- hexagonal ordered Ge0.75Si0.25 [P63mc], Al at the Ge position (next to 1 Ge and 3 Si), -1.6% equibiaxial strain parallel to (0001), Al doping level 16.7%: BLYP (remark: doubtful) total magnetization of the cell 0.195 Bohr magnetons, max. atomic spin moment ms 0.039 Bohr magnetons
- trigonal TiMoN2 [P-3m1]: LDA average DOS within approximately ±0.2 eV of the Fermi level 0.291 states/eV per atom, average electron speed at the Fermi level 3.567 10⁵ m/s
- orthorhombic NbWMo(010) surface [Fmm2], 11.3 Å thick film: PBE work function φ 4.7 eV
- wurtzite GaSb [P63mc], (11-20) surface, 4.4 Å film: PBE surface energy 0.3 J m-2